{"formula": "AgIn2PSe2", "sg": "I-4m2", "xc": "r²SCAN+rVV10", "mean phonon frequency [cm-1]": 150, "Debye temperature of the mean phonon frequency [K]": 288, "widest phonon gap [cm-1]": 90, "zero point energy [meV/atom]": 28.0, "isochoric specific heat at 298 K [J/(g K)]": 0.268}
{"formula": "BaAg2GeSe2S2", "sg": "C2", "xc": "r²SCAN+rVV10", "mean phonon frequency (Ba) [cm-1]": 81, "mean phonon frequency (S) [cm-1]": 231}
{"formula": "AgOCN", "sg": "P2₁/m, monoclinic", "xc": "r²SCAN+rVV10", "mean phonon frequency [cm-1]": 497, "Debye temperature of the mean phonon frequency [K]": 954, "widest phonon gap [cm-1]": 860, "zero point energy [meV/atom]": 92.5, "isochoric specific heat at 298 K [J/(g K)]": 0.477}